compound; symmetry; method; r2SCAN high-frequency relative permittivity
Ca2Zr3O8; C2/m; r2SCAN; 3.73
Sr5Si2N6; C2/c; r2SCAN; 4.94
BaCeN2; P63/mmc; r2SCAN; 9.51
zircon ThGeO4; -; r2SCAN; 3.72
VSbO5; Cc; r2SCAN; 4.42
CuAlSeS; Cc; r2SCAN; 6.49
Cu2BeSiTe4; I-42m; r2SCAN; 10.72
beta-Y2Si2O7; C2/m; r2SCAN; 3.06
Tl3P11; Pbcn; r2SCAN; 8.15
MgIn2SnAs4; I-42m; r2SCAN; 10.94
AgZn2InTe4; I-42m; r2SCAN; 8.74
Be2GeSiP4; I-4; r2SCAN; 9.15
CaNb2O(P4O13)(P2O7); C2/m; r2SCAN; 3.11
ordered CaTe0.25Se0.75; R3m; r2SCAN; 3.77
Ga2SiTe; I-42d; r2SCAN; 12.23
Mg(ClO4)2; P2_1/c; r2SCAN; 2.30
NaCl-type BaPo; -; r2SCAN; 6.10
Bi2TeS2; R3m; r2SCAN; 14.99
YScAl2C2O2; R-3m; r2SCAN; 7.34
SrBi2O6; P-31m; r2SCAN; 4.06
Cu2SiTe3; Cc; r2SCAN; 14.43
RbMoSbO6; Ima2; r2SCAN; 3.95
Zn2TaN3; Cmc2_1; r2SCAN; 6.37
ScInTe3; Cmc2_1; r2SCAN; 9.65